Calculated properties

1. non-crystalline In-Ga oxide of metal composition In:Ga = 1:5, Ga atom (bonded to 4 O; 2.89 Å from the defect) at interstitial H (charge -1; as a hydroxyl; nearest metals Ga at 2.5 Å, Ga at 2.5 Å, Ga at 2.6 Å, Ga at 2.6 Å and Ga at 2.9 Å): r2SCAN (remark: not checked against measurements; a learned potential made the glass; metals trap two of the electrons, and in HSE06 such forms are almost never as stable as charge +1; includes a lasting rearrangement of the glass; without the cell's charged background, about 0.2 eV higher per unit of positive charge; with the core hole its sign may differ) initial-state Ga 1s binding-energy shift (relative to its element's mean in the defect-free film) 0.15 eV, initial-state Ga 1s binding-energy shift (relative to the same atom without the defect) 0.12 eV
2. non-crystalline In-Ga oxide of metal composition In:Ga = 1:2, Ga atom (bonded to 5 O; 3.96 Å from the defect) at an O vacancy (charge 0; the missing O was bonded to 3 In and 1 Ga; nearest metals In at 1.7 Å, Ga at 2.1 Å, In at 2.3 Å, In at 2.4 Å and Ga at 3.0 Å): r2SCAN (remark: not checked against measurements; a learned potential made the glass; with the core hole its sign may differ) initial-state Ga 1s binding-energy shift (relative to its element's mean in the defect-free film) -0.24 eV, initial-state Ga 1s binding-energy shift (relative to the same atom without the defect) -0.08 eV
3. amorphous In-Ga-Zn-O (In:Ga:Zn = 2:1:2), Ga atom (bonded to 4 O; 2.40 Å from the defect) at interstitial H (charge +1; as a hydroxyl; nearest metals Ga at 2.4 Å, Zn at 2.4 Å, Ga at 2.9 Å, Zn at 3.0 Å and In at 3.3 Å): r2SCAN (remark: not checked against measurements; a learned potential made the glass; without the cell's charged background, about 0.2 eV higher per unit of positive charge; with the core hole its sign may differ) initial-state Ga 1s binding-energy shift (relative to its element's mean in the defect-free film) 0.24 eV, initial-state Ga 1s binding-energy shift (relative to the same atom without the defect) 0.14 eV
4. amorphous Ga-Zn oxide (Ga:Zn = 1:2), Ga atom (bonded to 5 O; 2.62 Å from the defect) at interstitial H (charge +1; as a hydroxyl; nearest metals Zn at 2.3 Å, Zn at 2.5 Å, Ga at 2.6 Å, Zn at 2.8 Å and Ga at 2.9 Å): r2SCAN (remark: not checked against measurements; a learned potential made the glass; includes a lasting rearrangement of the glass; without the cell's charged background, about 0.2 eV higher per unit of positive charge; with the core hole its sign may differ) initial-state Ga 1s binding-energy shift (relative to its element's mean in the defect-free film) -0.35 eV, initial-state Ga 1s binding-energy shift (relative to the same atom without the defect) 0.00 eV
5. amorphous In-Ga-Zn-O (In:Ga:Zn = 1:4:1), Ga atom (bonded to 4 O; 3.06 Å from the defect) at an O vacancy (charge 0; the missing O was bonded to 3 Ga; nearest metals Ga at 2.2 Å, Ga at 2.3 Å, Ga at 2.3 Å, Zn at 2.8 Å and Ga at 3.1 Å): r2SCAN (remark: not checked against measurements; a learned potential made the glass; includes a lasting rearrangement of the glass; with the core hole its sign may differ) initial-state Ga 1s binding-energy shift (relative to its element's mean in the defect-free film) 0.16 eV, initial-state Ga 1s binding-energy shift (relative to the same atom without the defect) -0.19 eV
6. amorphous In-Ga-Zn-O (In:Ga:Zn = 2:3:1), Ga atom (neighbours O at 1.80, 1.81, 1.89 and 1.90 Å; nearest metal Ga at 3.02 Å; 3.24 Å from the defect) at interstitial H (charge +1; as a hydroxyl; nearest metals Ga at 2.6 Å, In at 2.7 Å, In at 2.7 Å, Zn at 3.2 Å and Ga at 3.2 Å): r2SCAN (remark: not checked against measurements; a learned potential made the glass; includes a lasting rearrangement of the glass; without the cell's charged background, about 0.2 eV higher per unit of positive charge; with the core hole its sign may differ) initial-state Ga 1s binding-energy shift (relative to its element's mean in the defect-free film) 0.63 eV, initial-state Ga 1s binding-energy shift (relative to the same atom without the defect) 0.22 eV
7. non-crystalline Ga-Zn oxide of metal composition Ga:Zn = 5:1, Ga atom (neighbours O at 1.81, 1.83, 1.90 and 1.98 Å; nearest metal Ga at 3.16 Å; 3.32 Å from the defect) at an O vacancy (charge +2; the missing O was bonded to 3 Ga; nearest metals Ga at 1.8 Å, Ga at 2.4 Å, Ga at 2.6 Å, Ga at 2.9 Å and Ga at 3.3 Å): r2SCAN (remark: not checked against measurements; a learned potential made the glass; includes a lasting rearrangement of the glass; without the cell's charged background, about 0.2 eV higher per unit of positive charge; with the core hole its sign may differ) initial-state Ga 1s binding-energy shift (relative to its element's mean in the defect-free film) 0.40 eV, initial-state Ga 1s binding-energy shift (relative to the same atom without the defect) 0.57 eV
8. non-crystalline Ga-Zn oxide of metal composition Ga:Zn = 2:1, Ga atom (with a share of the trapped electrons; neighbours O at 1.89, 1.90 and 1.99 Å; nearest metal Zn at 2.43 Å; 3.12 Å from the defect) at interstitial H (charge -1; as a hydroxyl; nearest metals Ga at 2.4 Å, Zn at 2.7 Å, Ga at 2.8 Å, Ga at 3.0 Å and Ga at 3.0 Å): r2SCAN (remark: not checked against measurements; a learned potential made the glass; metals trap two of the electrons; without the cell's charged background, about 0.2 eV higher per unit of positive charge; with the core hole its sign may differ) initial-state Ga 1s binding-energy shift (relative to its element's mean in the defect-free film) -0.24 eV, initial-state Ga 1s binding-energy shift (relative to the same atom without the defect) -0.08 eV